Computed values

SrAg4 [I4/mmm] by DFT (r2SCAN) → near-Fermi-level density of states (DOS, window half-width ≈ 0.2 eV) 0.312 states/eV per atom, direction-averaged Drude plasma frequency 5.808 eV, intraband plasma frequency ω_p (E ∥ ab) 5.937 eV, ħω_p,c 5.539 eV, ρ_0λ averaged over transport directions 14.24 10⁻¹⁶ Ω m², in-plane ρ_0 × λ (⊥ c) 13.47 10⁻¹⁶ Ω m²
SrCaMgAsSb [Cmc21] by DFT-PBEsol → calculated energy gap 0.89 eV
WSn2S2Se4 [P3m1] by MS-B86bl (remark: doubtful: it includes the strain energy of another functional's geometry) → E_form -0.16 eV/atom
In3AuSb4 [I-42m] by MS-PBEl → volume per atom 33.7 Å3/atom
GeSi3C3Sn [Pm] by PET-OMAD-S (machine-learned potential) → volume per atom 13.8 Å3/atom
BaZrN2O8 [P-3m1] by DFT-PBEsol → E_form -1.39 eV/atom
Ba2NH [P-3m1] by r2SCAN+D3(BJ) → E_form -0.76 eV/atom
PbGe6Si [P3m1] by DFT-PBEsol → near-Fermi-level density of states (DOS, window half-width ≈ 0.2 eV) 0.156 states/eV per atom, arithmetic mean of the Voigt and Reuss shear moduli 31.43 GPa, aggregate Young's modulus Y (VRH) 80.32 GPa, stiffness matrix element C11 101.3 GPa, stiffness matrix element C12 39.11 GPa, stiffness matrix element C13 35.97 GPa
NaSnAs [R3m] by PBEsol on HSE06 bands with spin–orbit coupling → electron mobility (directional average, 300 K) 178.1 cm²/(V s), electron mobility in the ab plane at 300 K 208.3 cm²/(V s), electron mobility along the c axis at 300 K 117.6 cm²/(V s), hole mobility at 300 K averaged over x, y and z 49.12 cm²/(V s), hole mobility in the ab plane at 300 K 7.989 cm²/(V s), hole drift mobility μ_p (∥ c, T = 300 K) 131.4 cm²/(V s)
B19 WIr [Pmma] by hybrid DFT (HSE06) → near-Fermi-level density of states (DOS, window half-width ≈ 0.2 eV) 0.490 states/eV per atom, ⟨v_F⟩ 6.427 10⁵ m/s
RbScGeBr3Cl3 [P1] by DFT (r2SCAN) → mass density 2.997 g cm⁻³, average nearest-neighbor distance ⟨d_NN⟩ 2.648 Å, a-axis lattice constant 6.896 Å, lattice constant b 6.911 Å, c-axis length 7.365 Å, average bond length from Cl to its 2 closest atoms 2.588 Å
NbGeP [P4/nmm] by revTPSS → near-Fermi-level density of states (DOS, window half-width ≈ 0.2 eV) 0.278 states/eV per atom